First-principles data

Task: estimate the r²SCAN result for a near-interface Ge2O≡Ge• center with added Cl in Al2O3/Ge(001) (bottom interface Ge(001)/Al2O3, no. 2, 0.2 Å on the Ge side) (remark: one site in one model; shallow levels aren't counted; a lower structure may be missing).
Answer: stable charge state throughout the Ge band gap 0.00 e

Task: estimate the TASK result for near-interface O vacancy in GeO2/Ge(111) (3.0 Å from interface 1 in a-GeO2, coordinated by 2 Ge) (remark: one site in one model; shallow levels aren't counted).
Answer: stable charge state throughout the Ge band gap 0.00 e

Q: What does TASK give for a single Ge vacancy in the near-interface region of HfO2 on (001)-oriented Ge (0.5 Å into the Ge from interface 1, the upper (001) face of Ge against HfO2, at a site bonded to 2 Ge + 2 O) (remark: one site in one model; shallow levels aren't counted; includes a wider rearrangement of the stack)?
A: The stable charge state throughout the Ge band gap is 0.00 e.